Formula & Symmetry & Case & Method & Remark & Result \\
\hline
alpha-Al2O3 & R-3c & Ge on Al's site next to a vacancy of Al, charge 0, spin 1, about C1 symmetry, nucleus: O with 3 Al at 1.77 to 1.85 Å, 3.11 Å from the atom with the most spin & hybrid DFT (HSE06) & the ground state is unsure & isotropic ¹⁷O hyperfine coupling a -5.76 MHz; axial ¹⁷O hyperfine coupling b (A∥ = a + 2b) -4.60 MHz; quadrupole coupling eQVzz/h of ¹⁷O -1.79 MHz; field-gradient asymmetry η 0.89; net spin on the atom (in its Voronoi cell) 0.054 electrons; net s spin on the atom (in its PAW sphere) 0.002 electrons \\
the reaction Ru(CH3C(O)CC(CH3)O)(acac)2* → Ru(acac)2* + CH3C(O)CC(CH3)O* on Ru/Si-terminated CsCl-type RuSi(110) & - & acac: acetylacetonate & rev-vdW-DF2 & - & Ru-O distance in the transition state (breaking bond) 2.63 Å; magnitude of the transition state's imaginary frequency (rigid slab) 73 cm-1; net Bader charge on the adsorbate in the transition state -1.74 e; zero-point correction to the forward barrier -0.03 eV \\
adsorbate-free CoSi2(111) cut to expose an intact Si-Co-Si sandwich layer & - & O atom (in OH; bonded to H, and to Si of the surface) of reacted acetic acid (split into C2H3O (on Co and Si) and OH (on Si)), θ = 0.91 nm⁻² & r²SCAN ΔSCF on r²SCAN+rVV10 geometries & not checked against measurements; other products may be lower & core-level O 1s binding-energy shift (relative to O bonded to H and C in gaseous AcOH, after adding the adsorbate-free surface's work function) -3.62 eV; initial-state part of the O 1s shift (relative to O bonded to H and C in gaseous AcOH, after adding the adsorbate-free surface's work function) -0.32 eV; final-state (screening) part of the O 1s shift (relative to O bonded to H and C in gaseous AcOH, after adding the adsorbate-free surface's work function) -3.30 eV \\
wurtzite GaN & P63mc & N on Ga's site, charge +1, C3v symmetry, local vibrational mode: the highest of 5, 2-fold degenerate & RPBE at r²SCAN's lattice & may lie within the host's longitudinal optical band & harmonic wavenumber 769 cm-1 \\
low-density SiO2 glass & - & one Xe atom, energetically preferred site in one glass model, centered 3.72 Å from the nearest atom of the unperturbed network, closest approach Xe–O at 3.74 Å & rev-vdW-DF2 on r²SCAN+rVV10 geometries & not checked against measurements; the glass is a bond-switching model & solution energy (from the free gas, negative if bound) -0.33 eV \\
GeAsSe & Pnna, No. 52 & Si_i center & r²SCAN+rVV10 & the guest may have taken a host atom's site & Bader charge of the Si atom (defect charge 0) 0.71 e \\
Si(100)-(2×1), with one H on each dimer atom & - & full inhibitor layer of ethanol (bound by EtOH → C2H5O* + H*, opening a bond of the surface), 1.18 nm² cell, 3.4 molecules per nm² & r²SCAN+rVV10 & this method missed its lab check on layers' densities and losses; this layer may not form & mean reaction energy per molecule -0.79 eV; reaction energy of putting back the most weakly held molecule -0.60 eV \\
amorphous InGaZnO4 of low density (4.75 g/cm³) & - & O atom (bonded to 2 In, 1 Ga and 1 Zn at 1.85 to 2.31 Å), defect-free, quenched sample 4 & LAK on r²SCAN geometries & such values missed their lab check; a learned potential made the glass & quadrupole coupling C_Q of ¹⁷O 2.35 MHz \\
H-free amorphous silicon oxycarbide with 9 at.% C (Si42C10O64 model) & - & one HCl molecule, bottleneck in one glass cell, saddle-point geometry, ring composition 10 Si + 1 C + 9 O, center-to-nearest-atom distance 2.32 Å in the unperturbed host, shortest contact r(H···O) = 1.65 Å & r²SCAN+rVV10 & the glass is a bond-switching model; for the intact gas, which may also react with the glass; the top is approximate, as no saddle converged & harmonic wavenumber of the guest with the glass held still (highest mode) 2370 cm-1; harmonic wavenumber of the guest with the glass held still (2nd highest mode) 900 cm-1; harmonic wavenumber of the guest with the glass held still (3rd highest mode) 580 cm-1; harmonic wavenumber of the guest with the glass held still (4th highest mode) 280 cm-1; harmonic wavenumber of the guest with the glass held still (5th highest mode) 210 cm-1 \\
amorphous 2:1:1 indium-gallium-zinc oxide & - & O atom (bonded to 1 In, 1 Ga and 1 Zn; to 2 In, 1 Ga and 1 Zn without the defect; 2.84 Å from the defect) at an O vacancy (charge 0; the missing O was bonded to 3 In and 1 Zn; nearest metals Zn at 1.7 Å, In at 1.8 Å, In at 2.2 Å, In at 2.6 Å and Zn at 3.5 Å) & LAK on r²SCAN geometries & such values missed their lab check; a learned potential made the glass & quadrupole coupling C_Q of ¹⁷O 4.37 MHz \\
IrSi & Pnma, No. 62 & V_Si center & DFT (r2SCAN) & not checked against measurements; the perfect crystal would probably distort at 0 K; a lower path may exist; the crystal distorts easily, so it may depend on the cell & migration volume (along c) 3.1 Å³; magnitude of the saddle's imaginary frequency (along c) 2.3 THz \\
bare Ru(0001) & - & reaction [C4H4S]* + Ru(tmm)(CO)3 → [C4H4S]Ru(tmm)(CO)2* + CO (Ru(tmm)(CO)3 = tricarbonyl(trimethylenemethane)ruthenium) at a full inhibitor layer of thiophene (bound by thiophene → C4H4S*; 2.5 per nm²), 1.57 nm² cell, gas at 10 Pa & transition-state theory on rev-vdW-DF2//r²SCAN+rVV10 & not checked against measurements; an unconfirmed saddle; the product can fall back, so it assumes a further step that takes 1 s; the separated products may be too high; with estimated vibrations & log10 of the net rate per site in s⁻¹, ignoring competing reactions (150 °C) -1.9; log10 of the net rate per site in s⁻¹, ignoring competing reactions (250 °C) -1.8; log10 of the net rate per site in s⁻¹, ignoring competing reactions (350 °C) -2.9 \\
gaseous Mo(O)H2 & - & name: dihydridooxomolybdenum & ωB97M-V without VV10//ωB97X-D3(BJ) & not checked against measurements & mean static electronic polarizability 7.28 Å³ \\
removal of one chlorine atom from an isolated SiOCl molecule to leave SiO & - & - & PBE0-D3(BJ)//ωB97X-D3(BJ) & not checked against measurements & bond dissociation energy at 0 K 2.07 eV \\
clean Mo(110) & - & O atom (in C4H10AlO; bonded to C and Al, and to 2 Mo of the surface) of reacted AlMe2(OiPr) (split into C4H10AlO (on Mo) and CH3 (on Mo)), θ = 0.89 nm⁻² & r²SCAN ΔSCF on r²SCAN+rVV10 geometries & its lab check passed, but had no case like this; other products may be lower & core-level O 1s binding energy (from the Fermi level, calibrated to one measured line) 532.09 eV \\
NaPt3B & P6/mmm & r2SCAN structure & DFT (r2SCAN) & - & mean Fermi velocity 8.07 ×10⁵ m/s \\